Simulation summary

- cubic BN, H–H defect pair (H_i–H_i), charge 0, atom: B with 4 N at 1.54 to 1.61 Å, 1.6 Å from the defect: r2SCAN ΔSCF (remark: such values missed their lab check, which had only other elements) ΔE_B(B 1s) relative to the perfect crystal 0.25 eV, initial-state B 1s binding-energy shift with respect to the pristine crystal 0.36 eV, ΔE_B(B 1s) due to final-state effects (vs. the pristine host) -0.11 eV
- alpha-quartz SiO2 in P3221, B on Si's site next to Zr on Si's site, charge -1, atom: B with 4 O at 1.46 to 1.49 Å, part of the defect: HSE06 ΔSCF on r2SCAN geometries (remark: such values missed their lab check, which had only other elements) B 1s core-level shift with respect to B_Si in the -1 charge state -0.38 eV